| Crystal | Space group | Case | Method | Remark | Result |
|---|---|---|---|---|---|
| monoclinic HfO2 | P21/c, no. 14 | Si–Mg complex (Si_Hf–Mg_Hf) | r2SCAN meta-GGA | some electrons of Mg_Hf–Si_Hf(-3) may be the host's own | transition level above valence band (-2/-3) 4.17 eV |
| TeO3 | R-3c, no. 167 | O vacancy | r2SCAN with HSE06 band edges | - | zero phonon line (hole capture at charge +1) 1.96 eV; relaxation energy (hole capture at charge +1) 0.98 eV; mean phonon energy (hole capture at charge +1) 54 meV; lower bound on the Huang Rhys factor (hole capture at charge +1) 18.1; classical barrier to nonradiative capture (hole capture at charge +1) 0.25 eV; emission peak if radiative (hole capture at charge +1) 0.99 eV |
| KUO2(NO3)3 | C2/c, no. 15 | V_K migration, ion charge: 1, path: the easiest | r2SCAN on a learned potential's paths | - | migration barrier 1.24 eV |
| Ag2CdSiSe2S2 | C2, no. 5 | (110) face, top layer a half layer of Cd, then Se, from the bulk band edges | r2SCAN meta-GGA | - | electron affinity 4.41 eV |
| alpha-Al2O3 | - | Cu–C complex (Cu_i–C_O) | r2SCAN meta-GGA | the host may rearrange around C_O–Cu_i(-3); the host may rearrange around Cu_i(-1); a level of C_O–Cu_i may be missing | binding energy (positive if they attract) (C_O(-2) + Cu_i(-1) → C_O–Cu_i(-3)) 0.94 eV |
| SrMo2O5(SeO3)2 | P-1, no. 2 | - | r2SCAN+rVV10 | - | layer thickness between outermost nuclei 5.95 Å; layer spacing in the crystal 6.52 Å; shortest contact between layers 2.80 Å |
| SrSnTeO6 | P312, no. 149 | F atom occupying an O lattice site | r2SCAN with HSE06 band edges | - | emission width at 300 K (hole capture at charge 0) 0.81 eV |
| ScZr2N3 | P-3m1, no. 164 | (10-11) face, top layer a half layer of Sc, then N | r2SCAN meta-GGA | - | work function 2.59 eV |
| Sr4MoO6 | C2/c | (11-1) surface, ending in Sr2O2 over Sr | r2SCAN+U | - | outer atoms move out from slab middle (O) -0.10 Å; outer atoms move out from slab middle (Sr) -0.27 Å |
| YAsP4 | P21/m, no. 11 | (010) face, top layer a half layer of YAs, then P | r2SCAN meta-GGA | - | calculated gap at face 0.04 eV |
| SrZn11 | I41/amd | (110) surface, ending in 2 Zn over 2 Zn and 2 Zn | r2SCAN meta-GGA | - | work function 4.10 eV |
| 1T-VSe2 | P-3m1, no. 164 | (10-13) face, top layer Se, then Se, V and Se | r2SCAN+rVV10 | - | outer atoms move out from slab middle (Se) -0.39 Å |
| Y5Si2Bi | I4/mcm, no. 140 | neutral Y vacancy, site 4c at 0 0 0, Y-rich | r2SCAN meta-GGA | - | formation energy 1.37 eV |
| TiCrC | P-62m, no. 189 | (11-20) face, top layer Cr, then 2 Ti | r2SCAN meta-GGA | - | work function 4.44 eV |
| CuBeGaSe3 | Cm, no. 8 | N atom occupying a Se lattice site, site 2a at 0.18 0 0.41 | HSE06 hybrid DFT | - | transition level above valence band (0/-1) 0.12 eV; transition level below conduction band (0/-1) 1.67 eV |
| cubic perovskite CsCaF3 | Pm-3m, no. 221 | La atom occupying a Ca lattice site, in the growth that favours it most | r2SCAN with HSE06 band edges | further charges may be stable | formation energy with Fermi level in mid gap -2.00 eV |
| In3AsSe6 | P-1, no. 2 | Se-on-In antisite, site 2i at 0.35 0.64 0.64, in the growth that favours it most | r2SCAN+rVV10 with HSE06 band edges | - | formation energy with Fermi level at valence band top (charge +1) 0.40 eV; formation energy with Fermi level at valence band top (charge 0) 1.25 eV; formation energy with Fermi level at valence band top (charge -1) 1.73 eV |
| Rb6InP3S14 | C2/c, no. 15 | Rb vacancy, site 8f at 0.09 0.12 0.09 | r2SCAN+rVV10 with HSE06 band edges | further charges may be stable | transition level above valence band (0/-1) 0.89 eV; transition level below conduction band (0/-1) 2.17 eV |
| Nd2(C2O4)3·6H2O | P-1, no. 2 | (001) face, top layer H, then CO | r2SCAN+rVV10 | - | outer atoms move out from slab middle (H) -1.66 Å |
| ReO3-type ScF3 | - | Zn atom occupying a Sc lattice site | r2SCAN with HSE06 band edges | - | emission width at 300 K (electron capture at charge 0) 0.88 eV |
| wurtzite GaN | - | Si–Al complex (Si_Ga–Al_Ga) | HSE06 hybrid DFT | - | binding energy (positive if they attract) (Al_Ga(0) + Si_Ga(+1) → Al_Ga–Si_Ga(+1)) -0.02 eV |
| mullite-type Bi2Al4O9 | - | O vacancy, site 4g at 0.14 0.07 0, in the growth that favours it most | r2SCAN with HSE06 band edges | further charges may be stable | formation energy with Fermi level in mid gap 1.70 eV |
| La6IrO12 | R-3, no. 148 | (0001) face, top layer 3 O, then 3 O and 3 La, from the bulk band edges | r2SCAN meta-GGA | - | electron affinity 4.18 eV |
| CaAuIn | Pnma, no. 62 | neutral Ca vacancy, Ca-rich | r2SCAN meta-GGA | - | formation energy 2.50 eV |
| BaAg2O2 | I41/amd | N on O's site, in equilibrium with the phases into which the crystal would decompose | r2SCAN with HSE06 band edges | - | formation energy with Fermi level in mid gap 4.54 eV |
| Mg6NiO8 | Fm-3m, no. 225 | neutral Ni vacancy, Ni-rich | r2SCAN+U | - | change of net moment 4 μB |
| MgZnSe2 | I-42d, no. 122 | Al atom occupying a Mg lattice site, in the growth that favours it most | r2SCAN+rVV10 with HSE06 band edges | - | formation energy with Fermi level at valence band top (charge +1) -1.86 eV; formation energy with Fermi level at valence band top (charge 0) 1.16 eV; formation energy with Fermi level at valence band top (charge -1) 4.74 eV |
| Co3Ga2Al | P4/mmm, no. 123 | (100) face, top layer a half layer of Ga2Al, then 3 Co | r2SCAN meta-GGA | - | surface energy 2.51 J/m² |
| C15 Laves phase BaPd2 | Fd-3m | (100) surface, ending in half a plane of Ba over 2 Pd | r2SCAN meta-GGA | - | outer atoms move out from slab middle (Ba) -0.12 Å |
| Zr3GeO8 | I-42m | interstitial Ge | r2SCAN with HSE06 band edges | further charges may be stable | transition level above valence band (+4/+2) 3.23 eV; transition level below conduction band (+4/+2) 2.49 eV; transition level above valence band (+2/0) 3.44 eV; transition level below conduction band (+2/0) 2.29 eV; transition level above valence band (0/-2) 4.44 eV; transition level below conduction band (0/-2) 1.28 eV |
| Nd4PmTm3Se8 | R-3m, no. 166 | - | r2SCAN+rVV10 | - | volume 24.6 Å³ per atom |
| CdZnS2 | Pna21, no. 33 | interstitial S | r2SCAN with HSE06 band edges | - | transition level above valence band (+2/+1) 0.27 eV; transition level below conduction band (+2/+1) 2.42 eV; transition level above valence band (+1/0) 0.68 eV; transition level below conduction band (+1/0) 2.00 eV; transition level above valence band (0/-2) 2.64 eV; transition level below conduction band (0/-2) 0.05 eV |